At the HSE06 level, interstitial H in 2H-molybdenum diselenide (remark: not checked against measurements) shows a max. stable charge state q of 1 e.
At the harmonic transition-state theory on optB88-vdW//rev-vdW-DF2 level, the CH3NC(CH3)NC* + O* → CH2NC(CH3)NC* + OH* step on the (0001) surface of Ru (remark: the same calculation in rev-vdW-DF2 missed its lab check on barriers) shows a log10 of the forward rate constant in s⁻¹ at 200 °C, per site at unit coverages of -1.2, a log10 of the forward rate constant in s⁻¹ at 300 °C, per site at unit coverages of 1.2, a log10 of the forward rate constant in s⁻¹ at 400 °C, per site at unit coverages of 2.9 and a log10 of the backward rate constant in site⁻¹ s⁻¹ at 300 °C and unit coverages of 4.4.
According to ωB97X-D3(BJ), gaseous AlCl2(NHtBu) (name: (tert-butylamido)dichloroaluminium) has an Al–Cl distance (center to ligand) of 2.088 Å, an interatomic distance d(Al-N) of 1.750 Å, a Cl–Al–Cl valence angle of 117 deg, a smallest angle subtended at aluminum by its chlorine and nitrogen neighbours of 116 deg and a θ_max(Cl–Al–N) of 127 deg.
At the r2SCAN level, nitrogen vacancy near the a-Al2O3/a-Si3N4 interface (at a depth of 0.2 Å in amorphous Si3N4 from interface 2, with 2 Al and 2 Si nearest neighbors) (remark: one site in one model; a metastable level in HSE06; the defect moves or rebonds away from this site; includes a wider rearrangement of the stack; not converged with the cell's size; the same calculation in HSE06 missed its lab check) shows a (+3/+2) charge transition level above the VBM of amorphous Si3N4 of 2.20 eV.
At the PBE0-D3(BJ)//ωB97X-D3(BJ) level, the gas-phase dissociation PtMe2 → PtMe + CH3 (remark: not checked against measurements; includes a large, rough spin-orbit shift) shows a ΔE_diss(0 K) of 2.67 eV.
According to harmonic transition-state theory on RPBE//rev-vdW-DF2, the bond scission of adsorbed CCHCHCHCHO that gives CCHCHCHCO* and H* on rhodium (211) has a log10(k_1/s⁻¹), forward step, T = 200 °C of 9.0, a log10(k_1/s⁻¹), forward step, T = 300 °C of 9.7, a log10(k_1/s⁻¹), forward step, T = 400 °C of 10.3 and a log10 of the backward rate constant in site⁻¹ s⁻¹ at 300 °C and unit coverages of 6.1.
At the PBEsol ΔSCF on r2SCAN+rVV10 geometries level, a C atom (in C3H9O3Si; bonded to 3 H and O; one of 3 alike) of the adsorbed product of the step O-H* + SiPh(OMe)3 → O-Si(OMe)3* + C6H6 on SiO2(101) (α-cristobalite, single SiOH: 4.9 nm⁻²) (adsorbate coverage of 0.61 per nm²) (remark: not checked against measurements; the product may have lower forms) shows a core-level C 1s binding-energy shift (relative to C bonded to 3 H and O in gaseous SiPh(OMe)3) of 0.19 eV.
At the HSE06 level, interstitial vanadium in zincblende Si0.5Ge0.5 (alloy with ordered site occupancy, spin-only moment 4 μ_B at charge state +1, 3 μ_B at charge state 0, higher-energy metastable configuration at charge state 0) (remark: a lower electronic state was found; one charge would lose its carrier to a band) shows a configuration coordinate displacement ΔQ for the +1/0 transition of 0.79 amu^½ Å and a maximum displacement of any atom between the q = +1 and q = 0 geometries of 0.04 Å.
According to rev-vdW-DF2, a 2-atom W cluster on hydroxylated α-Al2O3(0001), with 15.3 bridging OH per nm² (lowest form found, unreacted with the surface) (remark: the same calculation in r2SCAN+rVV10 missed its lab check; may include a change of the surface itself; rests on an intact structure that is metastable against reacting with the surface) has an energy released per atom when isolated adatoms aggregate into the cluster (positive if exothermic) of 2.10 eV, a ΔE for detaching one adatom to infinite separation on the surface of 4.21 eV, a formation energy per metal atom (reference: bulk metal) of 5.37 eV and a cohesive energy per atom of the adsorbed cluster, including its bonding to the surface, vs. free atoms (positive = bound) of 3.37 eV.
According to scalar-relativistic r2SCAN, an isolated Ge⁰–Bi⁰ atom pair (sign convention: + for a positive Bi end, state: lowest found) has a dipole moment at a separation of 1.4 Å of 0.46 D, a dipole moment at a separation of 1.5 Å of 0.44 D, a dipole moment at a separation of 1.6 Å of 0.41 D, a dipole moment at a separation of 1.8 Å of 0.36 D, a dipole moment at a separation of 2 Å of 0.30 D and a dipole moment at a separation of 2.2 Å of 0.20 D.
According to PBEsol, vacancy-compensated Hf-doped rocksalt Al0.75Sc0.25N (Hf on 12.5% and vacancies on 4.17% of all cation sites) (fully relaxed Al28Sc12Hf6N48 supercell, one special quasi-random structure) (remark: not checked against measurements) has a lattice parameter a of 4.252 Å.
According to r2SCAN + Boltzmann transport with a constant mean free path, LaNi2In [Pmma] (after r2SCAN structural relaxation, unit cell with b < a < c) (remark: this method missed its lab check; the bands' parts of the mean Hall coefficient nearly cancel, so unequal scattering could change even its sign) has an ordinary low-field Hall coefficient R_H for B ∥ a at 295 K (negative for electrons) of 1.37 ×10⁻¹⁰ m³/C, a 295 K ordinary Hall coeff. (low field, B along b, − for electrons, + for holes) of -2.43 ×10⁻¹⁰ m³/C, an ordinary part of the weak-field Hall coefficient at 295 K for H//c (R_H < 0 if electron-like) of -0.403 ×10⁻¹⁰ m³/C and a directionally averaged low-field Hall coefficient R_0 at T = 295 K of -0.487 ×10⁻¹⁰ m³/C.